With LAK on r2SCAN geometries, we obtain for a Zn atom (bonded to 4 O; 3.85 Å from the defect) at an O vacancy with one H 2.2 Å away (charge -1; as H on metal; the missing O was bonded to 4 Zn; the metals nearest to the vacant site are Zn at 1.6 Å, Zn at 1.6 Å, Zn at 1.9 Å, Zn at 2.3 Å and Zn at 3.4 Å) in amorphous ternary oxide containing indium and zinc in a mole ratio of 1 to 5 (remark: such values missed their lab check; a learned potential made the glass; it may ionize in a larger cell; metals trap two of the electrons, and in HSE06 such forms are almost never as stable as charge +1) a quadrupole coupling C_Q of ⁶⁷Zn of 26.0 MHz.

With r²SCAN, we obtain for a Zn atom (bonded to 4 O at 1.91 to 2.13 Å) in a-InGaZnO (In:Ga:Zn = 2:1:2) (defect-free, quenched sample 7) (remark: such values missed their lab check; a learned potential made the glass) a quadrupole coupling C_Q of ⁶⁷Zn of 19.4 MHz and a field-gradient asymmetry η of 0.88.

Calculations on a Zn atom (bonded to 3 O; to 4 O without the defect; 1.77 Å from the defect) at an O vacancy (charge 0; the missing O was bonded to 1 In and 2 Zn; nearest metals Zn at 1.8 Å, In at 1.8 Å, Zn at 1.8 Å, In at 3.4 Å and In at 3.4 Å) in a-InGaZnO (In:Ga:Zn = 1:3:2) with HSE06 on r2SCAN geometries (remark: such values missed their lab check; a learned potential made the glass) yield a quadrupole coupling C_Q of ⁶⁷Zn of -15.7 MHz.

Calculations on a Zn atom (bonded to 4 O; 2.93 Å from the defect) at an O vacancy holding two H (charge 0; as two H on metals; the missing O was bonded to 3 Ga; nearest metals Ga at 1.8 Å, Ga at 2.1 Å, Ga at 2.2 Å, Ga at 3.1 Å and Zn at 3.4 Å) in amorphous ternary oxide containing gallium and zinc in a mole ratio of 5 to 1 with LAK on r2SCAN geometries (remark: such values missed their lab check; a learned potential made the glass) yield a quadrupole coupling C_Q of ⁶⁷Zn of -17.6 MHz.

With r²SCAN, we obtain for a Zn atom (bonded to 4 O; to 3 O without the defect; 3.73 Å from the defect) at an O vacancy holding two H (charge 0; as two H on metals; the missing O was bonded to 2 In and 1 Zn; nearest metals Zn at 1.8 Å, In at 1.9 Å, In at 2.4 Å, In at 3.1 Å and Zn at 3.6 Å) in amorphous ternary oxide containing indium and zinc in a mole ratio of 1 to 2 (remark: such values missed their lab check; a learned potential made the glass) a quadrupole coupling C_Q of ⁶⁷Zn of 44.6 MHz and a field-gradient asymmetry η of 0.12.

With LAK on r2SCAN geometries, we obtain for a Zn atom (bonded to 4 O; 3.53 Å from the defect) at an O vacancy (charge 0; the missing O was bonded to 1 In and 3 Zn; nearest metals Zn at 1.8 Å, Zn at 1.9 Å, In at 2.2 Å, Zn at 2.8 Å and Zn at 3.4 Å) in amorphous ternary oxide containing indium and zinc in a mole ratio of 1 to 3 (remark: such values missed their lab check; a learned potential made the glass) a quadrupole coupling C_Q of ⁶⁷Zn of 16.8 MHz.

Calculations on a Zn atom (bonded to 4 O; 3.43 Å from the defect) at an O vacancy holding one H (charge -1; as H on metal; the missing O was bonded to 1 Ga and 3 Zn; nearest metals Zn at 1.3 Å, Ga at 1.7 Å, Zn at 2.0 Å, Zn at 2.1 Å and Zn at 3.2 Å) in amorphous ternary oxide containing gallium and zinc in a mole ratio of 1 to 2 with r²SCAN (remark: such values missed their lab check; a learned potential made the glass; it may ionize in a larger cell; metals trap two of the electrons, and in HSE06 such forms are almost never as stable as charge +1) yield a quadrupole coupling C_Q of ⁶⁷Zn of 18.8 MHz and a field-gradient asymmetry η of 0.51.

Calculations on a Zn atom (bonded to 4 O; 3.71 Å from the defect) at an O vacancy (charge 0; the missing O was bonded to 2 Ga and 1 Zn; nearest metals Ga at 1.3 Å, Ga at 1.5 Å, Zn at 2.6 Å, Zn at 3.1 Å and Zn at 3.1 Å) in amorphous Ga-Zn oxide (Ga:Zn = 1:5) with r²SCAN (remark: such values missed their lab check; a learned potential made the glass) yield a quadrupole coupling C_Q of ⁶⁷Zn of 22.7 MHz and a field-gradient asymmetry η of 0.86.

Calculations on a Zn atom (bonded to 4 O; 3.92 Å from the defect) at an O vacancy (charge +2; the missing O was bonded to 1 In, 1 Ga and 1 Zn; nearest metals Zn at 2.5 Å, In at 2.8 Å, Ga at 2.9 Å, Ga at 3.2 Å and Zn at 3.3 Å) in a-InGaZnO (In:Ga:Zn = 1:2:1) with HSE06 on r2SCAN geometries (remark: such values missed their lab check; a learned potential made the glass; the sign means little, as η is near 1) yield a quadrupole coupling C_Q of ⁶⁷Zn of -19.6 MHz.

Calculations on a Zn atom (bonded to 4 O; 3.40 Å from the defect) at interstitial H (charge -1; as a hydroxyl; nearest metals Ga at 2.5 Å, Zn at 2.6 Å, Zn at 2.6 Å, Zn at 2.9 Å and Ga at 2.9 Å) in a-InGaZnO (In:Ga:Zn = 1:1:4) with HSE06 on r2SCAN geometries (remark: such values missed their lab check; a learned potential made the glass; it may ionize in a larger cell; metals trap two of the electrons, and in HSE06 such forms are almost never as stable as charge +1) yield a quadrupole coupling C_Q of ⁶⁷Zn of -14.0 MHz.

Calculations on a Zn atom (bonded to 4 O at 1.96 to 2.07 Å) (the higher in coupling of 2 such) in a-InGaZnO (In:Ga:Zn = 1:3:6) (defect-free, quenched sample 8) with HSE06 on r2SCAN geometries (remark: such values missed their lab check; a learned potential made the glass) yield a quadrupole coupling C_Q of ⁶⁷Zn of 16.5 MHz.

With LAK on r2SCAN geometries, we obtain for a Zn atom (bonded to 4 O; 3.82 Å from the defect) at an O vacancy holding one H (charge +1; as H on metal; the missing O was bonded to 2 In and 2 Zn; nearest metals Zn at 2.0 Å, In at 2.1 Å, In at 2.1 Å, Ga at 3.7 Å and Ga at 3.7 Å) in a-InGaZnO (In:Ga:Zn = 5:1:6) (remark: such values missed their lab check; a learned potential made the glass; includes a lasting rearrangement of the glass) a quadrupole coupling C_Q of ⁶⁷Zn of 19.2 MHz.

Calculations on a Zn atom (bonded to 4 O at 1.96 to 2.00 Å) (the higher in coupling of 2 such) in a-InGaZnO (In:Ga:Zn = 1:4:1) (defect-free, quenched sample 3) with HSE06 on r2SCAN geometries (remark: such values missed their lab check; a learned potential made the glass) yield a quadrupole coupling C_Q of ⁶⁷Zn of 18.8 MHz.

Calculations on a Zn atom (bonded to 4 O; 3.36 Å from the defect) at an O vacancy (charge +2; the missing O was bonded to 3 Ga; nearest metals Ga at 1.8 Å, Ga at 1.8 Å, Ga at 2.3 Å, Zn at 3.3 Å and Zn at 3.4 Å) in amorphous ternary oxide containing gallium and zinc in a mole ratio of 1 to 1 with r²SCAN (remark: such values missed their lab check; a learned potential made the glass; includes a lasting rearrangement of the glass) yield a quadrupole coupling C_Q of ⁶⁷Zn of 21.1 MHz and a field-gradient asymmetry η of 0.72.

With r²SCAN, we obtain for a Zn atom (bonded to 4 O; 3.90 Å from the defect) at interstitial H (charge -1; as a hydroxyl; nearest metals Ga at 2.4 Å, Ga at 2.5 Å, In at 2.6 Å, Ga at 2.8 Å and In at 3.2 Å) in amorphous In-Ga-Zn oxide (In:Ga:Zn = 2:3:1) (remark: such values missed their lab check; a learned potential made the glass; the structure isn't a minimum in HSE06; metals trap two of the electrons, and in HSE06 such forms are almost never as stable as charge +1; the sign means little, as η is near 1) a quadrupole coupling C_Q of ⁶⁷Zn of 7.9 MHz and a field-gradient asymmetry η of 0.91.

Calculations on a Zn atom (bonded to 4 O; 2.98 Å from the defect) at interstitial H (charge -1; as a hydroxyl; nearest metals Ga at 2.4 Å, Ga at 2.6 Å, Ga at 2.9 Å, Zn at 3.0 Å and Ga at 3.1 Å) in amorphous Ga-Zn oxide (Ga:Zn = 2:1) with LAK on r2SCAN geometries (remark: such values missed their lab check; a learned potential made the glass; metals trap two of the electrons) yield a quadrupole coupling C_Q of ⁶⁷Zn of 20.6 MHz.

With LAK on r2SCAN geometries, we obtain for a Zn atom (with a share of the trapped electrons; neighbours O at 1.97, 2.07 and 2.14 Å; nearest metal In at 2.60 Å; 1.72 Å from the defect) at an O vacancy (charge 0; the missing O was bonded to 1 In and 2 Zn; nearest metals Zn at 1.7 Å, In at 1.8 Å, Zn at 2.4 Å, In at 3.5 Å and In at 3.5 Å) in amorphous ternary oxide containing indium and zinc in a mole ratio of 2 to 1 (remark: such values missed their lab check; a learned potential made the glass; includes a lasting rearrangement of the glass) a quadrupole coupling C_Q of ⁶⁷Zn of 23.6 MHz and a field-gradient asymmetry η of 0.70.

With r²SCAN, we obtain for a Zn atom (bonded to 5 O; to 4 O without the defect; 3.81 Å from the defect) at an O vacancy holding one H (charge +1; as H on metal; the missing O was bonded to 1 In and 2 Zn; nearest metals Zn at 1.8 Å, In at 2.0 Å, Zn at 2.6 Å, Zn at 3.4 Å and Zn at 3.4 Å) in a-InGaZnO (In:Ga:Zn = 2:1:3) (remark: such values missed their lab check; a learned potential made the glass) a quadrupole coupling C_Q of ⁶⁷Zn of 21.5 MHz and a field-gradient asymmetry η of 0.60.

Calculations on a Zn atom (neighbours O at 1.93 and 1.96 Å; H at 1.62 Å; nearest metal Ga at 2.65 Å; 1.59 Å from the defect) at an O vacancy with one H 2.4 Å away (charge -1; as H on metal; the missing O was bonded to 1 Ga and 2 Zn; the metals nearest to the vacant site are Zn at 1.5 Å, Ga at 1.6 Å, Zn at 1.6 Å, Zn at 3.5 Å and Ga at 3.6 Å) in InGaZnO4 in a low-density amorphous state at 5.24 g/cm³ with HSE06 on r2SCAN geometries (remark: such values missed their lab check; a learned potential made the glass; metals trap two of the electrons, and in HSE06 such forms are almost never as stable as charge +1) yield a quadrupole coupling C_Q of ⁶⁷Zn of 16.8 MHz and a field-gradient asymmetry η of 0.73.

Calculations on a Zn atom (with a share of the trapped electrons; neighbours O at 1.94 and 2.05 Å; H at 1.69 Å; nearest metal Ga at 2.46 Å; 1.45 Å from the defect) at an O vacancy with one H 2.2 Å away (charge -1; as H on metal; the missing O was bonded to 1 In, 1 Ga and 2 Zn; the metals nearest to the vacant site are Zn at 1.4 Å, Ga at 1.5 Å, Zn at 2.0 Å, In at 2.4 Å and Zn at 3.4 Å) in a-InGaZnO (In:Ga:Zn = 4:2:3) with LAK on r2SCAN geometries (remark: such values missed their lab check; a learned potential made the glass; it may ionize in a larger cell; metals trap two of the electrons, and in HSE06 such forms are almost never as stable as charge +1) yield a quadrupole coupling C_Q of ⁶⁷Zn of 11.3 MHz and a field-gradient asymmetry η of 0.60.

Calculations on a Zn atom (bonded to 4 O at 1.94 to 2.00 Å) in amorphous ternary oxide containing indium and zinc in a mole ratio of 1 to 1 (defect-free, quenched sample 6) with HSE06 on r2SCAN geometries (remark: such values missed their lab check; a learned potential made the glass) yield a quadrupole coupling C_Q of ⁶⁷Zn of 30.0 MHz.

With LAK on r2SCAN geometries, we obtain for a Zn atom (bonded to 3 O and 1 H; to 4 O without the defect; 1.87 Å from the defect) at an O vacancy holding two H (charge 0; as two H on metals; the missing O was bonded to 1 Ga and 2 Zn; nearest metals Ga at 1.9 Å, Zn at 1.9 Å, Zn at 2.1 Å, Zn at 3.1 Å and Ga at 3.3 Å) in a-InGaZnO (In:Ga:Zn = 1:1:2) (remark: such values missed their lab check; a learned potential made the glass) a quadrupole coupling C_Q of ⁶⁷Zn of 29.5 MHz.

Calculations on a Zn atom (bonded to 5 O; 3.92 Å from the defect) at an O vacancy with one H 2.1 Å away (charge -1; as H on metal; the missing O was bonded to 1 In and 3 Zn; the metals nearest to the vacant site are Zn at 1.6 Å, Zn at 1.9 Å, In at 2.0 Å, Zn at 2.7 Å and Zn at 3.3 Å) in a-InGaZnO (In:Ga:Zn = 3:1:1) with HSE06 on r2SCAN geometries (remark: such values missed their lab check; a learned potential made the glass; it may ionize in a larger cell; metals trap two of the electrons, and in HSE06 such forms are almost never as stable as charge +1; the sign means little, as η is near 1) yield a quadrupole coupling C_Q of ⁶⁷Zn of -7.0 MHz.